We ran RPBE//rev-vdW-DF2 on the transfer of a single fluorine atom from adsorbed Al(CH3CH(CH2)CH3)F2 to the aluminum-terminated Al3Ta(110) surface leaving adsorbed Al(CH3CH(CH2)CH3)F and found that its activation barrier relative to the adsorbed reactant is 0.68 eV and its saddle-point energy with respect to the gaseous reactant is -0.62 eV.
When the reaction Ti(N(CH3)2)2* → Ti(CH3NCH2)(N(CH3)2)* + H* on Si-terminated C54-TiSi2(111) is calculated with r2SCAN+rVV10//rev-vdW-DF2 (remark: the same calculation in rev-vdW-DF2 missed its lab check; the barrier may be too low, as DFT didn't follow the whole path), the activation barrier relative to the adsorbed reactant is 0.96 eV.